DFT results

Formula & System & Theory & Remark & P z-coordinate relative to the top atoms of the clean slab (positive towards vacuum) [Å] & Nearest P–N separation [Å] & Nearest P–Ti separation [Å] & q_Bader(P) [e] \\
\hline
the transition state for diffusion of P into the TiN(100) surface & 1.4 P atoms/nm², between its most stable site on the surface and that 2.15 to 4.3 Å deep & rev-vdW-DF2 & the saddle leads to a state with a displaced host atom & -2.75 & 1.69 & 2.12 & 0.19 \\